First-principles data

According to r2SCAN, tetragonal Co10Fe7Ge2Sn (space group I4/mmm) has a mass per unit volume of 8.68 g/cm^3, an energy above the convex hull of competing phases of 23 meV/atom, an energy of cohesion of 4.72 eV per atom and a D(E_F) of 0.24 per eV per atom.
At the r2SCAN level, AgGeF3 (space group P213) shows a mass per unit volume of 4.48 g/cm^3, an energy above the convex hull of competing phases of 44 meV/atom and an energy of cohesion of 3.78 eV per atom.
According to r2SCAN+rVV10, a tetragonal Ag2GeHgTe4(101) slab (space group I-42m) (remark: perhaps lowered by a distortion) has a surface formation energy of 0.36 J/m^2.
According to r2SCAN, cubic Fe3Ni24Si5 (space group Pm-3m) has a magnetic moment per atom of 0.58 Bohr magnetons per atom.
According to HSE06, rhombohedral CuLaO6Re2 (space group R32) has an average volume per atom of 11.8 A^3/atom.
At the r2SCAN level, tetragonal GaMn3Ni4 (space group P4/mmm) (remark: the magnetic order is undecided) shows a magnetic moment per atom of 1.82 Bohr magnetons per atom.
At the r2SCAN+U level, RuV2O6 (space group P21) shows a computed electronic band gap of 0.15 eV.
At the r2SCAN level, the (11-1) surface of Ni4B3 (space group C2/c) (no spin) shows a work function φ of 4.80 eV.
At the r2SCAN+rVV10 level, tetragonal Ba4P2S (space group I-42d) shows a mass per unit volume of 4.72 g/cm^3, an energy above the convex hull of competing phases of -34 meV/atom and an energy of cohesion of 4.36 eV per atom.
According to r2SCAN, ZnCo2S4 (space group Fd-3m) has a computed E_g^dir of 1.20 eV.
According to r2SCAN+rVV10, monoclinic Ag3Bi3GaSc (space group Pm) has a mass per unit volume of 9.52 g/cm^3, an energy above the convex hull of competing phases of 69 meV/atom, an energy of cohesion of 3.21 eV per atom and a D(E_F) of 0.35 per eV per atom.
At the r2SCAN+U level, rhombohedral Cu2O7Si2 (space group R3) shows a bulk modulus B of 85 GPa.